First-principles data

Bi1 Br6 Li2 Na1 [R-3, rhombohedral], +2.25% biaxial strain parallel to (0001), zero out-of-plane strain | GGA-PBEsol | lowest q = 0 optical phonon frequency ν_opt (minus sign if imaginary): 46.55 1/cm | orientationally averaged electronic relative permittivity εr,∞: 3.700 | polarization-averaged long-wavelength refractive index: 1.924 | optical anisotropy Δn (ne − no): -0.229
Ni4 Sc1 Sr2 Y1 Zn2 [C222, orthorhombic] | HSE | lowest q = 0 optical phonon frequency ν_opt (minus sign if imaginary): 61.20 1/cm
Ba1 Br6 Cs2 Mn1 [P-3m1, trigonal] | SCAN+rVV10 | largest local magnetic moment (spin contribution): 4.520 μB
Cl2 Cu1 K1 [I-42d, tetragonal], biaxially strained by -1.5% in the (001) plane | MS1 | computed electronic band gap: 1.77 eV